Simulation summary

## BAl$_4$PSb$_4$ (No. 160)
DFT (r2SCAN) results
DOS near E$_F$ (about ±0.2 eV): 0.024 states/eV per atom

## PdTe6Br2 (P-1)
rev-vdW-DF2 results
mass density: 6.321 g/cc
mean nearest-neighbour distance: 2.724 Å
lattice parameter b: 8.620 Å
c-axis lattice parameter: 8.660 Å
mean distance between the Te site and its first-shell neighbors: 2.967 Å

## Ba$_5$Mg (No. 123)
PET-OMat-S (machine-learned potential) results
bulk modulus B: 9 GPa

## Ca$_3$ZrTiRuO$_9$ (No. 38)
hybrid DFT (HSE06) results
magnetization M: 0.13 μ_B/atom

## C$_2$H$_{12}$Ga$_2$N$_2$ (No. 14), pressurized to 1.5 GPa
r2SCAN+D3(BJ) results
remark: doubtful
electron effective mass: 1.50 m_e

## Li2O (Pnma)
LAK results
median optical transition energy: 10.67 eV

## Hf$_3$SnSe$_7$Te (No. 156), +2.4% biaxial strain parallel to (0001)
rev-vdW-DF2 results
strain-induced change in total energy: 10.53 meV/atom
mean biaxial stress (tension positive): 2.709 GPa

## TaMoC2 (P-6m2)
AM05 results
computed electronic band gap: 0.00 eV